Simulation summary

| Compound | Symmetry | Method | Density [g/cm³] | Energy above competing phases [meV/atom] | Cohesive energy [eV/atom] | experimental value |
|---|---|---|---|---|---|---|
| AuSiSb | R3m | r2SCAN | 6.84 | 134 | 3.44 | - |
| demicheleite-(I) (BiSI) | - | r²SCAN+rVV10 | 6.60 | -21 | 2.86 | density 6.75 g/cm³ (paraelectric phase I, X-ray density) |